Simulation summary

formula & system & theory & remark & isotropic ¹⁷O hyperfine coupling [MHz] & principal ¹⁷O hyperfine value (smallest in size) [MHz] & principal ¹⁷O hyperfine value (middle in size) [MHz] & principal ¹⁷O hyperfine value (largest in size) [MHz] \\
\hline
In-Ga-Zn oxide (amorphous, 1:3:2 metal atomic ratio) & O atom (neighbours Zn at 1.93 Å (which has 4 O), In at 2.10 Å (5 O), In at 2.20 Å (6 O); 2.71 Å from the defect) at an O vacancy (charge +1; the missing O was bonded to 1 In, 1 Ga and 1 Zn; nearest metals In at 2.3 Å, Zn at 2.3 Å, Ga at 2.6 Å, Zn at 3.2 Å and Ga at 3.6 Å) & DFT (r2SCAN) & not checked against measurements; a learned potential made the glass; it may ionize in a larger cell; this form is never the stable one in HSE06 & -60.0 & -49.4 & -49.8 & -80.8 \\
In-Ga-Zn oxide (amorphous, 5:1:3 metal atomic ratio) & O atom (neighbours In at 2.12 Å (which has 5 O), In at 2.13 Å (5 O), In at 2.17 Å (5 O); 2.41 Å from the defect) at an O vacancy (charge +1; the missing O was bonded to 3 In and 1 Zn; nearest metals Zn at 1.9 Å, In at 2.1 Å, In at 2.2 Å, In at 2.8 Å and Zn at 3.0 Å) & HSE06 on r2SCAN geometries & not checked against measurements; a learned potential made the glass; it may ionize in a larger cell; this form is never the stable one in HSE06 & -72.9 & -65.4 & -66.3 & -87.1 \\